Simulation summary

According to LAK, tetragonal Cu1 La1 O1 Se1 (100) [P4/nmm, No. 129] (slab thickness = 8.0 Å) (remark: doubtful: it includes the strain energy of another functional's geometry) has an E_surf of 0.78 J m-2.
At the r²SCAN level, tetragonal Ni3 S4 [I41/amd, No. 141] shows an a of 6.641 angstrom and a lattice constant c of 9.390 angstrom.
According to GGA-PBEsol, B20 FeSi (001) (slab thickness = 20.0 Å) (remark: doubtful) has a calculated band gap of 0.00 eV. In experiments on bulk FeSi (P213), the band gap is 0.04 eV (approximate, correlated semiconductor, low-temperature gap).
According to GGA-PBEsol, orthorhombic Si1 Ti1 (010) [Cmmm, No. 65] (slab thickness = 12.4 Å) has an E_vac − E_F of 3.65 eV.
According to GGA-PBE, tetragonal Ag1 Al1 [I41/amd, No. 141] has an a of 4.041 angstrom, a lattice constant c of 8.324 angstrom, a crystallographic density D_x of 6.591 g cm⁻³, a mean nearest-neighbor separation of 2.857 angstrom and a minimum nearest-neighbour distance of 2.857 angstrom.
According to MS2, germanium substituting for aluminum (Ge_{Al}) (next to 1 As and 3 P) in rhombohedral ordered AlP0.5As0.5 [R3m, No. 160] (1 in every 14 substituted) has a net spin magnetisation per cell of 1 Bohr magnetons and a maximum site-projected spin moment of 0.133 Bohr magnetons.
At the PW91 level, Hf2W2C3 [R-3m] shows a DOS within ~0.4 eV of E_F of 0.454 states/eV per atom.
At the GGA-PBEsol level, tetragonal C1 N1 Ti2 (110) [P4/mmm, No. 123] (slab thickness = 10.6 Å) shows a DOS within ~0.2 eV of E_F of 0.306 states/eV per atom.
At the LDA level, rhombohedral As2 B1 In1 (11-20) [R3m, No. 160] (slab thickness = 5.7 Å) shows an E_surf of 0.28 J m-2.
According to GGA-PBEsol, phosphorus substituting for nitrogen (P_{N}) (site 3 of 4) in tetragonal Hf8 N5 [P-4m2, No. 115] (1 in every 10 substituted) has an energy of substitution of 3.30 eV.
According to GGA-PBE, rhombohedral Al1 As1 Ga1 P1 [R3m, No. 160] has a calculated band gap of 1.07 eV.
At the r²SCAN level, orthorhombic Al3 As1 Sb2 (010) [Imm2, No. 44] (slab thickness = 12.7 Å) shows an E_vac − E_VBM of 5.14 eV.